Simulation summary

Q: What does r2SCAN+U give for AlNi₃O₆ (R3, rhombohedral)?
A: The magnetization M is 0.30 Bohr magnetons per atom.

Q: What does r²SCAN give for the (20-1) surface of Th2CI3 (C2/m)?
A: The work function is 3.49 eV.

Q: What does phonons alone in r2SCAN, at 300 K give for alpha-ditantalum carbide?
A: The electron MFP at 300 K from r²SCAN is 17.6 nm.

Q: What does HSE06+D3 give for chalcopyrite copper aluminum selenide?
A: The magnetization M is 0.00 Bohr magnetons per atom.

Q: What does GGA-PBEsol give for La3Pd4Ge4 (Immm)?
A: The lowest principal resistivity ρ_min at 300 K (phonon scattering only) is 69.10 μΩ cm, the resistivity anisotropy ρ_max/ρ_min is 1.76, the phonon-limited electrical resistivity at 77 K from the Ziman formula is 18.85 μΩ cm, the phonon-limited temperature coefficient of resistivity α (300 K) is 0.343 % per K, the Drude scattering time τ at 300 K is 4.6 fs and the plasma frequency (PBEsol) is 3.51 eV.

Task: estimate the r2SCAN0 result for Al₂K₂O₇Sb₂ (P-3m1, trigonal).
Answer: magnetization M 0.00 Bohr magnetons per atom

Q: What does r²SCAN give for ZnMnSi2O6 (C2/c)?
A: The mean atomic volume is 11.1 Å^3/atom.

Task: estimate the r²SCAN result for Ca₃O₁₂Sn₄Sr (Pm, monoclinic).
Answer: formation enthalpy -2.49 eV/atom